We ran r2SCAN on r2SCAN+rVV10 geometries on a C atom (in CF; bonded to F, and to O and Al of the surface) of reacted CF2 (split into CF (on Al and O) and F (on Al)) on a-Al₂O₃ (7.2 F/nm²) (coverage 0.90 × 10¹⁴ cm⁻²) (remark: one small patch, and a learned potential made the glass; the surface is metastable, as it has a lower form; other products may be lower; less sure, as electrons probably drifted into a level that the hole pulls down) and found that its Bader charge of C (with the core hole, counting its charge) is 0.63 e and its adsorbate's gain of Bader electrons with the core hole (which overstates the charge transfer) is 1.10.